Computed values

| compound | case | theory | remark | ⁶⁷Zn quadrupole coupling C_Q (eQV_zz/h) [MHz] | EFG tensor asymmetry |
|---|---|---|---|---|---|
| melt-quenched amorphous InGaZnO$_{4}$ (quench rate 270 K/ps) | Zn atom (bonded to 4 O at 1.91 to 2.11 Å), pristine structure from quench run 4 | r2SCAN | such values missed their lab check; a learned potential made the glass | -25.5 | 0.73 |